compound; symmetry; theory; result
Pb2NiIrO6; R3m; PBE; "maximum local moment m_max 1.50 μ_B; saturation magnetisation μ_0M_s 0.00 T; abs((N_↑ − N_↓)/(N_↑ + N_↓)) at E_F 0.0 %; energy change from FM to the most stable non-FM ordering -56 meV per magnetic atom"
YMn2GeSi; I4mm; r2SCAN; enthalpy of formation -0.60 eV per atom